Simulation summary

Within GGA-PBEsol, MgIn2SiSn2 (Ibam, #72) is found to have a wavenumber of the lowest-lying optical phonon at the Brillouin zone centre (negative if imaginary) of 14.20 cm-1.
Within SevenNet-l3i5 (machine-learned potential), Sr6SiGeO2 (P4/mmm, #123) is found to have a wavenumber of the lowest-lying optical phonon at the Brillouin zone centre (negative if imaginary) of 41.44 cm-1.
LiHfRhGe (F-43m) was studied in HSE, where its wavenumber of the lowest-lying optical phonon at the Brillouin zone centre (negative if imaginary) equals 174.8 cm-1.
Within r²SCAN, LiVTe2 (P6_3/mmc, #194) is found to have a wavenumber of the lowest-lying optical phonon at the Brillouin zone centre (negative if imaginary) of 36.15 cm-1.
Ca3MgO (Pm-3m, #221) was studied in GGA-PBEsol, where its wavenumber of the lowest-lying optical phonon at the Brillouin zone centre (negative if imaginary) equals 152.6 cm-1.
Within GGA-PBEsol, RbAgHgSe2 (I-4m2, #119) is found to have a wavenumber of the lowest-lying optical phonon at the Brillouin zone centre (negative if imaginary) of 36.70 cm-1.
YIrAl (P-62m, #189) was studied in SevenNet-l3i5 (machine-learned potential), where its wavenumber of the lowest-lying optical phonon at the Brillouin zone centre (negative if imaginary) equals 65.32 cm-1.
Within SevenNet-0 (machine-learned potential), Sc3Au2Ga4 (C2/m, #12) is found to have a wavenumber of the lowest-lying optical phonon at the Brillouin zone centre (negative if imaginary) of 29.17 cm-1.
Within HSE, Li7Ga (P-1, #2) is found to have a wavenumber of the lowest-lying optical phonon at the Brillouin zone centre (negative if imaginary) of 103.2 cm-1.
Within SevenNet-0 (machine-learned potential), TiMoInC (P6_3mc, #186) is found to have a wavenumber of the lowest-lying optical phonon at the Brillouin zone centre (negative if imaginary) of 53.47 cm-1.
Within rVV10, C7H4NiO2S7 (C2/c, #15) is found to have a wavenumber of the lowest-lying optical phonon at the Brillouin zone centre (negative if imaginary) of 32.23 cm-1.
Within LDA+U, perovskite RbUO3 (remark: doubtful) is found to have a wavenumber of the lowest-lying optical phonon at the Brillouin zone centre (negative if imaginary) of 103.8 cm-1.
TlNiGaF6 (P312) was studied in CHGNet 0.3.0 (machine-learned potential), where its wavenumber of the lowest-lying optical phonon at the Brillouin zone centre (negative if imaginary) equals 19.61 cm-1.
Within MACE-MPA-0 (machine-learned potential), CoPt12Pd3 (P4/mmm, #123) is found to have a wavenumber of the lowest-lying optical phonon at the Brillouin zone centre (negative if imaginary) of 42.46 cm-1.
In5Ga2P6As (R3m, #160) was studied in SevenNet-l3i5 (machine-learned potential), where its wavenumber of the lowest-lying optical phonon at the Brillouin zone centre (negative if imaginary) equals 34.07 cm-1.
Within MACE-MPA-0 (machine-learned potential), UV2 (Fd-3m, #227) (under uniaxial strain of +1.5% in the [001] direction) is found to have a wavenumber of the lowest-lying optical phonon at the Brillouin zone centre (negative if imaginary) of 40.41 cm-1.
Ru5Cu2Ni (R-3m, #166) was studied in MACE-MPA-0 (machine-learned potential), where its wavenumber of the lowest-lying optical phonon at the Brillouin zone centre (negative if imaginary) equals 54.84 cm-1.
C14H8ClNO2 (P2_12_12_1, #19) (at 3 GPa) was studied in rVV10, where its wavenumber of the lowest-lying optical phonon at the Brillouin zone centre (negative if imaginary) equals 31.14 cm-1.
Within MACE-MPA-0 (machine-learned potential), Ni5Ag3 (Pmm2, #25) is found to have a wavenumber of the lowest-lying optical phonon at the Brillouin zone centre (negative if imaginary) of 56.62 cm-1.
Within MACE-MPA-0 (machine-learned potential), Sn3Si2C3 (Fmm2) is found to have a wavenumber of the lowest-lying optical phonon at the Brillouin zone centre (negative if imaginary) of 15.95 cm-1.
ScMnRuGe2 (I-4m2, #119) was studied in MACE-MPA-0 (machine-learned potential), where its wavenumber of the lowest-lying optical phonon at the Brillouin zone centre (negative if imaginary) equals 96.82 cm-1.
Within r²SCAN, RbAgC2 (P4_2/mmc, #131) is found to have a wavenumber of the lowest-lying optical phonon at the Brillouin zone centre (negative if imaginary) of 28.73 cm-1.
tetrataenite (FeNi) (at 8 GPa) was studied in EAM (force field), where its wavenumber of the lowest-lying optical phonon at the Brillouin zone centre (negative if imaginary) equals 403.6 cm-1.
Within rVV10, AuInF5 (P4/n, #85) is found to have a wavenumber of the lowest-lying optical phonon at the Brillouin zone centre (negative if imaginary) of -36.88 cm-1.
Within GGA-PBEsol, NaLi2Rh3Se6 (R-3, #148) is found to have a wavenumber of the lowest-lying optical phonon at the Brillouin zone centre (negative if imaginary) of 94.18 cm-1.
Within HSE12s, AgZn5 (Cmmm, #65) is found to have a wavenumber of the lowest-lying optical phonon at the Brillouin zone centre (negative if imaginary) of 80.62 cm-1.
Within PET-OMat-S (machine-learned potential), WAu4 (I4/m, #87) is found to have a wavenumber of the lowest-lying optical phonon at the Brillouin zone centre (negative if imaginary) of 62.54 cm-1.
CsHgAlCl6 (P312, #149) was studied in GGA-PBEsol, where its wavenumber of the lowest-lying optical phonon at the Brillouin zone centre (negative if imaginary) equals 35.25 cm-1, its mean electronic dielectric constant ε∞ equals 2.947, its directionally averaged long-wavelength refractive index equals 1.717 and its extraordinary minus ordinary refractive index equals -0.169.
Within r²SCAN, Mn3SnN (Cmcm, #63) (remark: doubtful: it relaxed to a cell whose proportions differ from the given one's by over 8%) is found to have a wavenumber of the lowest-lying optical phonon at the Brillouin zone centre (negative if imaginary) of 80.75 cm-1.
Within GGA-PBEsol, Ni4HfSi3 (Cmm2, #35) is found to have a wavenumber of the lowest-lying optical phonon at the Brillouin zone centre (negative if imaginary) of 78.88 cm-1.
Cu2ZnSiS2Te2 (C2) was studied in PET-MAD-S 1.6 (machine-learned potential), where its wavenumber of the lowest-lying optical phonon at the Brillouin zone centre (negative if imaginary) equals 71.48 cm-1.
GeSi7 (P-4m2) was studied in vdW-DF-cx, where its wavenumber of the lowest-lying optical phonon at the Brillouin zone centre (negative if imaginary) equals 96.48 cm-1.